Computed values

Compound & Symmetry & Case & Functional & Mean density of states in a window of roughly ±0.4 eV centred on EF [states/eV per atom] \\
\hline
intermetallic Sc5Ru4Rh & P4/mmm, no. 123 & zirconium on the scandium site (site 2 of 3), sublattice concentration 1/20 & DFT (r2SCAN) & 0.679 \\